Calculations on an O atom (bonded to 1 In, 1 Ga and 1 Zn; 3.46 Å from the defect) at interstitial H (charge -1; as H on metal; nearest metals Ga at 1.5 Å, Ga at 3.2 Å and In at 4.0 Å) in amorphous InGaZnO4 of low density (4.75 g/cm³) with DFT (r2SCAN) (remark: not checked against measurements; a learned potential made the glass; usually not the lowest form at this charge; without the cell's charged background, about 0.2 eV higher per unit of positive charge; with the core hole its sign may differ) yield an initial-state O 1s binding-energy shift (relative to its element's mean in the defect-free film) of -0.42 eV and an initial-state O 1s binding-energy shift (relative to the same atom without the defect) of -0.01 eV.